[HSE06] Rb2KScF6 (rubidium potassium scandium fluoride) [I4/m]: birefringence Δn (λ = 193 nm, HSE06 bands) = 0.002, n(193 nm, HSE06) = 1.50
[the Boltzmann equation for a metal (on r2SCAN's electron-phonon coupling, with PBEsol's spin-orbit correction)] ZrSiPo [P4/nmm], spin-orbit: if heavy: ρph(300 K) from r2SCAN with any SOC correction = 34.98 μΩ·cm, e-ph-limited resistivity at room temperature, minimised over current direction = 24.44 μΩ·cm, electrical resistivity anisotropy ratio (max/min) = 10.37, electron mean free path λ at room temperature (r2SCAN, with any SOC correction) = 8.3 nm, electron Drude lifetime τD at room temperature from r2SCAN, with spin–orbit correction if any = 14.1 fs, r2SCAN resistivity of a square wire of width 8 nm at room temperature, including any spin-orbit correction = 44.3 μΩ·cm
[r²SCAN] CaCdO2 (calcium cadmium oxide) [R-3m]: magnetic moment = 0.0 μ_B/atom
[GGA-PBEsol] MoNi8 intermetallic [I4/mmm]: rigidity modulus = 100 GPa, Young's modulus of elasticity = 265 GPa
[r2SCAN+D4] ZrBi intermetallic [Cmcm], (041) surface: vacuum work function = 4.1 eV
[r2SCAN+rVV10] zinc indium selenide (ZnIn2Se4) [I-4]: a-axis lattice thermal conductivity at room temperature (r2SCAN, phonon BTE) = 4.74 W/m-K, phonon thermal conductivity along b at room temperature from r²SCAN Boltzmann transport calculations = 4.74 W/m-K, c-axis lattice thermal conductivity at room temperature from the Boltzmann transport equation with r2SCAN = 5.14 W/m-K, phonon MFP at 50% of cumulative κL at room temperature from the Boltzmann transport equation with r2SCAN = 68.5 nm, average lattice thermal conductivity κL at room temperature without isotope scattering (Boltzmann transport equation, r2SCAN) = 4.96 W/m-K, four-phonon scattering rate of heat-carrying phonons normalized to their total rate at room temperature (Boltzmann equation, r2SCAN functional) = 10.1 %
[r2SCAN+rVV10 with the gap of G0W0@r2SCAN, with independent particles] Cu2CdGeTe4 [I-42m], gap: G0W0, wavelength: 365, period: 100, width: 30, height: 150: n_film(365 nm) = 3.18, imaginary part of the film's refractive index at 365 nm = 1.54
[r²SCAN] Sc2FeAl4Si2 (scandium iron aluminum silicide) [I4/mmm]: volumetric mass density = 3.45 g/cc, decomposition energy (negative if stable) = 30 meV per atom, atomisation energy per atom = 4.53 eV per atom, D(EF) = 0.39 per eV per atom
[r²SCAN] zinc orthosilicate-III [Pnma]: E_form = -2.2 eV per atom [measured: Zn2SiO4 (R-3): formation enthalpy -1636.7 kJ/mol (298 K)]
[r2SCAN+rVV10] LiSc4O5 [I4/m]: lowest plasma energy ħω_p over all polarisations = 4.55 eV, plasma frequency anisotropy ωp,mid/ωp,max along the principal axes = 0.71, α_sol (flat surface) = 24 %, visible light transmittance of a film 10 nm thick = 74 %, localised surface plasmon Q factor (−ε1/ε2) for 633 nm light = 2.72, reflectivity R(λ = 633 nm) = 81 %
[r²SCAN] PrTl2 intermetallic [Cmmm], (041) surface: specific surface energy = 0.8 J/m^2
[GGA-PBEsol] rocksalt terbium monotelluride: incompressibility = 71 GPa
[r2SCAN+rVV10] olivine-type Ca2SiSe4: largest principal value of the r2SCAN BTE lattice thermal conductivity tensor at room temperature = 3.15 W/m-K
[G0W0@PBEsol] TaMo2Be2 intermetallic [P4/mbm], start: PBEsol: excited-electron lifetime at 2 eV from one-shot GW on top of PBEsol = 11.1 fs, electron inelastic mean free path at 2 eV (G0W0 on top of PBEsol) = 3.7 nm, hole lifetime at 2 eV (G0W0 on PBEsol) = 5.7 fs, hole IMFP at 2 eV from PBEsol-based G0W0 = 1.2 nm, electron inelastic mean free path at 5 eV (G0W0 on top of PBEsol) = 0.9 nm
[PBEsol, with the gap widened to HSE06's] zirconium triselenide (ZrSe3) [P2_1/m]: electronic dielectric constant with a scissor shift to the HSE06 band gap = 9.4, static permittivity εs (HSE06-corrected band gap) = 13.2
[r²SCAN] Nd2Rh3Pb5 intermetallic [Cmc2_1]: volume = 23 A^3/atom